{"compound": "bismuth zinc iron oxide (Bi₂ZnFeO₆)", "space_group": "R3", "method": "DFT-HSE06", "largest magnitude of the magnetisation integrated over one Fe-centred atomic sphere [μ_B]": 3.95, "largest magnitude of the magnetisation integrated over one O-centred atomic sphere [μ_B]": 0.25, "largest magnitude of the magnetisation integrated over one Bi-centred atomic sphere [μ_B]": 0.10}
{"compound": "thallium lead manganese chloride (Tl₃PbMn₂Cl₉)", "space_group": "P3̄m1", "method": "DFT-HSE06", "largest magnitude of the magnetisation integrated over one Mn-centred atomic sphere [μ_B]": 4.42}
{"compound": "copper(II) tantalate", "space_group": "Pmmm", "method": "DFT-HSE06", "largest magnitude of the magnetisation integrated over one Cu-centred atomic sphere [μ_B]": 0.75}
{"compound": "Na₂UO₂(BO₃)", "space_group": "Cmcm", "method": "DFT-HSE06", "largest magnitude of the magnetisation integrated over one U-centred atomic sphere [μ_B]": 0.78}
{"compound": "C₈H₄Cl₁₂CuN₆", "space_group": "P1̄", "method": "DFT-HSE06", "largest magnitude of the magnetisation integrated over one Cu-centred atomic sphere [μ_B]": 0.70}
{"compound": "calcium ruthenium nitride (Ca₆RuN₅)", "space_group": "Cmcm", "method": "DFT-HSE06", "largest magnitude of the magnetisation integrated over one Ru-centred atomic sphere [μ_B]": 0.46, "largest magnitude of the magnetisation integrated over one N-centred atomic sphere [μ_B]": 0.12}
{"compound": "Rb4LiAg3F12", "space_group": "Im-3m", "method": "DFT-HSE06", "largest magnitude of the magnetisation integrated over one Ag-centred atomic sphere [μ_B]": 0.89, "largest magnitude of the magnetisation integrated over one F-centred atomic sphere [μ_B]": 0.15}
{"compound": "Li2MnF6", "space_group": "P-3m1", "method": "DFT-HSE06", "largest magnitude of the magnetisation integrated over one Mn-centred atomic sphere [μ_B]": 2.55}
{"compound": "CaBi2ScO6", "space_group": "R3", "method": "DFT-HSE06", "largest magnitude of the magnetisation integrated over one O-centred atomic sphere [μ_B]": 0.18, "largest magnitude of the magnetisation integrated over one Bi-centred atomic sphere [μ_B]": 0.12}
{"compound": "barium zirconium vanadium oxide (Ba₂ZrVO₆)", "space_group": "I4/mmm", "method": "DFT-HSE06", "largest magnitude of the magnetisation integrated over one V-centred atomic sphere [μ_B]": 0.78}
{"compound": "lanthanum magnesium aluminum oxide (La₂MgAlO₆)", "space_group": "R3̄", "method": "DFT-HSE06", "largest magnitude of the magnetisation integrated over one O-centred atomic sphere [μ_B]": 0.17}
{"compound": "magnesium manganese tantalum oxide (Mg₂Mn₂Ta₂O₉)", "space_group": "P3̄c1", "method": "DFT-HSE06", "largest magnitude of the magnetisation integrated over one Mn-centred atomic sphere [μ_B]": 4.21}
{"compound": "iron tungsten oxide (Fe₂WO₆)", "space_group": "Pbcn", "method": "DFT-HSE06", "largest magnitude of the magnetisation integrated over one Fe-centred atomic sphere [μ_B]": 4.00, "largest magnitude of the magnetisation integrated over one O-centred atomic sphere [μ_B]": 0.14}
{"compound": "Rb₂AgBr₂Cl₂", "space_group": "Pmm2", "method": "DFT-HSE06", "largest magnitude of the magnetisation integrated over one Ag-centred atomic sphere [μ_B]": 0.34, "largest magnitude of the magnetisation integrated over one Br-centred atomic sphere [μ_B]": 0.14, "largest magnitude of the magnetisation integrated over one Cl-centred atomic sphere [μ_B]": 0.11}
{"compound": "tin tungsten fluoride (SnWF₅)", "space_group": "C2/c", "method": "DFT-HSE06", "largest magnitude of the magnetisation integrated over one W-centred atomic sphere [μ_B]": 1.50}
{"compound": "strontium aluminum ruthenium oxide (SrAlRuO₆)", "space_group": "P312", "method": "DFT-HSE06", "largest magnitude of the magnetisation integrated over one Ru-centred atomic sphere [μ_B]": 0.53}